Computed values

surface reaction MoI₄(ads) + Si(ads) → MoI₃(ads) + SiI(ads) on Mo(110) bearing 10.7 preadsorbed Si per nm², lateral cell area: 1.12 nm² by optB88-vdW//rev-vdW-DF2 (remark: the same calculation in rev-vdW-DF2 missed its lab check on clean surfaces' barriers; an adsorbed state may be short-lived; a lower path, on which other bonds change too, may exist) → activation barrier from the separately adsorbed reactants 0.64 eV
CHCHCCHO* + O* → CHCHCCO* + OH* step on the (100) surface of Ir by r2SCAN+rVV10//rev-vdW-DF2 (remark: the same calculation in rev-vdW-DF2 missed its lab check) → activation barrier from the separately adsorbed reactants 1.73 eV
step MoBr₄* + H* → MoBr₃* + HBr* on Mo₅Si₃(110) with Si termination by rev-vdW-DF2 (remark: this method missed its lab check; the path's real top is probably higher; only an estimate, as no saddle converged) → activation barrier from the separately adsorbed reactants 2.68 eV
surface reaction N₂H₄(ads) + O(ads) → NH₂NH(ads) + OH(ads) on Ru(101̄5) bearing 8.9 preadsorbed O per nm², lateral cell area: 1.35 nm² by r2SCAN+rVV10//rev-vdW-DF2 (remark: the same calculation in rev-vdW-DF2 missed its lab check on clean surfaces' barriers; the layer rearranges into a higher form than its reference, and a lower one may exist; the search may have missed a lower arrangement of the layer) → activation barrier from the separately adsorbed reactants 0.59 eV, reverse activation barrier from the separately adsorbed products 0.53 eV, energy of the transition state less that on the clean surface, both relative to the gas 0.99 eV
NH₂* + O* → NH* + OH* step on the (100) surface of Rh by optB88-vdW//rev-vdW-DF2 (remark: the same calculation in rev-vdW-DF2 missed its lab check; the barrier may be too low, as DFT didn't follow the whole path) → activation barrier from the separately adsorbed reactants 0.56 eV
Al(CH₃CH(CH₂)CH₃)2* + NiCl₂* → Al(CH₃CH(CH₂)CH₃)2Cl* + NiCl* on the Al-terminated Ni₂Al₃(101̄1) surface by RPBE//rev-vdW-DF2 (remark: a lower path, on which other bonds change too, may exist) → activation barrier from the separately adsorbed reactants 0.75 eV
the reaction ZrCp2Cl2* + AlH2* → ZrCp2Cl* + AlH2Cl* on Al-terminated D023-ZrAl3(110) by r2SCAN+rVV10//rev-vdW-DF2 (remark: the same calculation in rev-vdW-DF2 missed its lab check; the path may rise further; only an estimate, as no saddle converged) → activation barrier from the separately adsorbed reactants 0.27 eV
reaction TiCpCl3* + H* → TiCpCl2* + HCl* on Si-terminated TiSi(210) (axes b < c < a) by optB88-vdW//rev-vdW-DF2 (remark: the same calculation in rev-vdW-DF2 missed its lab check; only an estimate, as no saddle converged) → activation barrier from the separately adsorbed reactants 1.64 eV